Computed values

We ran r2SCAN on FeWN2(10-14) in P6_3/mmc (outermost layer N, subsurface N and Fe2W2) and found that its N surface-atom displacement along the outward normal, referenced to the slab center is -0.05 angstrom.

When the (010) surface of TaON in C2/m (ending in TaON over TaON) is calculated with r2SCAN, the Ta surface-atom displacement along the outward normal, referenced to the slab center is -0.10 angstrom.

We ran r2SCAN on yavapaiite-type BaGe(PO4)2(11-2) in C2/m (outermost layer O, subsurface O and 2 O) and found that its O surface-atom displacement along the outward normal, referenced to the slab center is -0.12 angstrom.

When the (001) surface of TaNbO4 in C2/m (ending in O over Ta) is calculated with r2SCAN, the O surface-atom displacement along the outward normal, referenced to the slab center is -0.01 angstrom.

When Ag2Pd(NO2)4(001) in P2_1/c (outermost layer O (out of AgN2O), subsurface O, AgN2 (out of AgN2O) and 3 O) is calculated with r2SCAN, the O surface-atom displacement along the outward normal, referenced to the slab center is -0.01 angstrom.

When TaSi2(101) in I4/mmm (outermost layer Si, subsurface Ta) is calculated with r2SCAN, the Si surface-atom displacement along the outward normal, referenced to the slab center is -0.22 angstrom.

When NiV2O6(110) in P-1 (outermost layer O, subsurface half a plane of O, O, V and V2O2) is calculated with r²SCAN+U, the O surface-atom displacement along the outward normal, referenced to the slab center is -0.02 angstrom.

We ran r²SCAN+rVV10 on NbS4(11-1) in C2/c (outermost layer 3 S, subsurface S) and found that its S surface-atom displacement along the outward normal, referenced to the slab center is 0.00 angstrom.

When Bi4Te5Se(001) in C2/m (outermost layer half a plane of Te, subsurface Te and Bi) is calculated with r²SCAN+rVV10, the Te surface-atom displacement along the outward normal, referenced to the slab center is 0.10 angstrom.

We ran r2SCAN on monoclinic SrC2(111) (outermost layer C, subsurface Sr) and found that its C surface-atom displacement along the outward normal, referenced to the slab center is -0.19 angstrom.

When the (11-1) surface of SrRuO3 in P21/m (ending in O over O) is calculated with r2SCAN, the O surface-atom displacement along the outward normal, referenced to the slab center is -0.23 angstrom.

When RbHgSbSe3(010) in P2_1/c (outermost layer half a plane of Sb, subsurface 2 Se) is calculated with r²SCAN+rVV10, the Sb surface-atom displacement along the outward normal, referenced to the slab center is -0.59 angstrom.

We ran r2SCAN on the (10-11) surface of corundum-type In2O3 in R-3c (ending in O over In) and found that its O surface-atom displacement along the outward normal, referenced to the slab center is -0.01 angstrom.

When As2Se2S(10-17) in R-3m (outermost layer Se, subsurface As) is calculated with r²SCAN+rVV10, the Se surface-atom displacement along the outward normal, referenced to the slab center is 0.15 angstrom.

When K2PO3F(101) in Pnma (outermost layer F, subsurface F) is calculated with r2SCAN, the F surface-atom displacement along the outward normal, referenced to the slab center is -0.08 angstrom.

When TlPbI3(011) in Cmcm (outermost layer I, subsurface I and I) is calculated with r²SCAN+rVV10, the I surface-atom displacement along the outward normal, referenced to the slab center is -0.01 angstrom.

When UOsB4(110) in Cmmm (outermost layer 2 B, subsurface U) is calculated with r2SCAN, the B surface-atom displacement along the outward normal, referenced to the slab center is -0.11 angstrom.

We ran r²SCAN+U on MnTaO4(011) in P2/c (outermost layer O, subsurface Mn) and found that its O surface-atom displacement along the outward normal, referenced to the slab center is -0.11 angstrom.

We ran r2SCAN on MgB7(110) in Imma (outermost layer half a plane of Mg, subsurface 2 B) and found that its Mg surface-atom displacement along the outward normal, referenced to the slab center is 0.23 angstrom.

We ran r2SCAN on CuAsO3(0001) in R-3 (outermost layer Cu, subsurface 3 O) and found that its Cu surface-atom displacement along the outward normal, referenced to the slab center is -0.32 angstrom.

We ran r²SCAN+rVV10 on the (100) surface of cubic K3Sb in Fm-3m (ending in half a plane of K over KSb) and found that its K surface-atom displacement along the outward normal, referenced to the slab center is -0.13 angstrom.

We ran r2SCAN on MgZn3(01-12) in R-3m (outermost layer 3 Zn, subsurface Mg) and found that its Zn surface-atom displacement along the outward normal, referenced to the slab center is 0.03 angstrom.

When the (102) surface of BaMg4Si3 in P4/mmm (ending in Mg over Si) is calculated with r2SCAN, the Mg surface-atom displacement along the outward normal, referenced to the slab center is -0.33 angstrom.

When the (100) surface of VFeSb in F-43m (ending in half a plane of Fe over VSb) is calculated with r2SCAN, the Fe surface-atom displacement along the outward normal, referenced to the slab center is -0.17 angstrom.